Simulation summary

According to AM05, the (010) face of monoclinic Nb6Ti2Zr (C2/m) (film thickness 9.2 Å) has a DOS within ~0.2 eV of E_F of 1.453 states/eV per atom. According to PET-MAD-S 1.6 (machine-learned potential), the (11-20) surface of Hf3N (P6322) (13.8 Å film) has a specific surface energy of 2.82 J m-2. At the WC level, the (110) face of cubic AgAuCaSr (F-43m) (film thickness 10.5 Å) (remark: doubtful: it includes the strain energy of another functional's geometry) shows a specific surface energy of 0.58 J m-2. At the HSE06+D3 level, an ultrathin sheet of rhombohedral La2SeF2Cl2 (R-3m) (2L) shows a calculated band gap of 3.76 eV. According to r²SCAN, monoclinic TiScLa2O6 (P2_1/c) has a maximum atom-resolved spin moment of 0.651 Bohr magnetons. According to HSE, rhombohedral IrF3 (R-3c) has a calculated direct gap E_g,dir of 3.223 eV. At the vdW-DF2 level, an Os substitutional on Ru in tetragonal Ru4YP2 (P4_2/mnm) (1-in-16 replacement) (remark: doubtful: it includes the strain energy of another functional's geometry) shows a substitutional energy of 0.37 eV. According to r²SCAN+rVV10, tetragonal Mo2Ta3 (I4/mmm) has a DOS within ~0.4 eV of E_F of 0.844 states/eV per atom. According to r²SCAN, triclinic Sn8Ni3CoPd2 (P1) has a V/N of 18.7 A^3/atom. At the r²SCAN level, tetragonal AlNb2 (I4/mcm) shows a unit cell dimension a of 6.336 Å and a lattice parameter c of 5.196 Å. At the TM level, tetragonal ZnNbTi2 (I4/mmm) shows a DOS within ~0.2 eV of E_F of 1.059 states/eV per atom and a ⟨v_F⟩ of 2.763 10⁵ m/s. At the r²SCAN level, CsHgBrCl2 (P21/m) shows a V/N of 37.5 A^3/atom. According to HISS, the (010) face of monoclinic BaCs2I4 (C2/m) (film thickness 10.2 Å) has a calculated band gap of 4.72 eV. At the DD-r²SCANH level, a Li substitutional on Zn in tetragonal ZnMg2O3 (P4_2/mmc) (1-in-4 replacement) shows a calculated widest DOS gap near the Fermi level E_F of 4.037 eV, a calculated electronic gap between occupied and empty levels of 0.000 eV, a net magnetic moment of the simulation cell (spin only) of 1 Bohr magnetons and a maximum atom-resolved spin moment of 0.175 Bohr magnetons. At the r²SCAN level, tetragonal Sn2NiPd (P4mm) shows a DOS within ~0.4 eV of E_F of 0.361 states/eV per atom. According to r²SCAN, an O substitutional on C (next to 4 Hf and 2 Zr) in monoclinic ordered Hf0.4Zr0.6C (C2/m) (1-in-15 replacement) has a DOS within ~0.4 eV of E_F of 0.142 states/eV per atom.